Simulation summary

Task: estimate the PBE result for TiPdGe (P6̄2m).
Answer: net magnetic moment μ 0.00 Bohr magnetons per atom

Q: What does r2SCANh give for NaBaLa₃O₆ (R3̄c)?
A: The enthalpy of formation is -3.13 eV/atom.

Task: estimate the r2SCAN result for Fe₂TaTe₄ (P4̄2m).
Answer: enthalpy of formation -0.19 eV/atom

Task: estimate the r2SCAN result for Ba2LuTaO6 (Fm-3m).
Answer: bulk modulus 157 GPa

Task: estimate the r2SCAN+U result for Na₂W₂O₇ (Cm).
Answer: enthalpy of formation -2.23 eV/atom
When Na2W2O7 (Cmce) is measured, the formation enthalpy is -574.8 kcal/mol (298 K).

Task: estimate the r2SCAN result for Nb₇O₁₂ (R3̄).
Answer: net magnetic moment μ 0.05 Bohr magnetons per atom

Task: estimate the r2SCAN, for the best-conducting or the mean polarisation result for PaNiP (P6₃/mmc) (wavelength: 633, thickness: 10).
Answer: lowest plasmon excitation energy (polarization-averaged or polarized along the best-conducting direction) 16.94 eV

Q: What does r2SCAN give for CsGdZnTe3 (Cmcm)?
A: The mass density is 5.46 g/cm^3, the ΔE vs. competing phases is -21 meV/atom and the E_coh per atom is 3.47 eV/atom.
In experiments on CsGdZnTe3 (Cmcm), the density is 5.679 g/cm³ (orthorhombic, 153 K, calculated from X-ray cell).

Q: What does r2SCAN give for GdZr₄C₄N (P4/nmm)?
A: The average volume per atom is 13.5 A^3/atom.

Q: What does r2SCAN give for ZrTiBi (I4/mmm)?
A: The enthalpy of formation is -0.36 eV/atom.

Q: What does r2SCAN+U give for Na4FeO5 (P4/n)?
A: The mass density is 3.14 g/cm^3.

Q: What does r2SCAN give for CeMgF₆ (P4₂/m)?
A: The enthalpy of formation is -3.89 eV/atom.

Task: estimate the r2SCAN+rVV10 result for K₃Mo₂Br₉ (P6₃/m).
Answer: maximum atomic magnetic moment μ_max 1.82 μ_B, magnetic polarization J 0.00 T and energy by which FM order is favored over the best competing order -173 meV per magnetic atom

Task: estimate the r2SCAN+rVV10 result for Ra5O(O2)F6 (Cm).
Answer: enthalpy of formation -3.42 eV/atom

Q: What does rev-vdW-DF2 give for Lu₂SbSe₃I₃ (Cm)?
A: The average volume per atom is 33.8 A^3/atom.

Task: estimate the r2SCAN result for LaLuOs₄P₄ (P4/mmm).
Answer: mass density 11.90 g/cm^3, E_coh per atom 6.28 eV/atom and N(E_F) 0.343 per eV per atom

Q: What does r2SCAN give for LaReN₃ (R3̄c)?
A: The mass density is 9.96 g/cm^3, the E_coh per atom is 6.11 eV/atom and the N(E_F) is 0.21 per eV per atom.

Task: estimate the r2SCAN result for UO3 (P2/m).
Answer: bulk modulus 49 GPa

Q: What does HSE06 give for CaB₂O₄ (Pbcn)?
A: The theoretical energy gap is 7.03 eV.

Task: estimate the r2SCAN+U result for MgVF4 (I41md).
Answer: average volume per atom 11.7 A^3/atom

Q: What does r2SCAN give for AlP₃O₉ (R32)?
A: The net magnetic moment μ is 0.00 Bohr magnetons per atom.

Task: estimate the PBE result for La₂ScAlO₆ (I4/m).
Answer: enthalpy of formation -3.36 eV/atom

Q: What does PBE give for Mg₂RhAg (Fm3̄m)?
A: The enthalpy of formation is -0.37 eV/atom.

Task: estimate the r2SCAN result for RaCdSnTe₄ (I4̄).
Answer: average volume per atom 41.1 A^3/atom